| Compound | Symmetry | System | Method | Remark | Total spin magnetic moment of the cell [μ_B] | Largest atomic spin magnetic moment [μ_B] |
|---|---|---|---|---|---|---|
| 2H-ScCuO2 | P63/mmc | platinum incorporated on the scandium sublattice, 1/8 substitution | GGA-PBEsol | - | 1 | 0.458 |
| cesium rubidium gold phosphide (CsRbAuP) | Amm2 | neutral gold monovacancy, 32-atom host supercell | GGA-PBEsol | doubtful: the moment doesn't fit the electron count, so bands are partly filled on this k-mesh | 0.731 | 0.131 |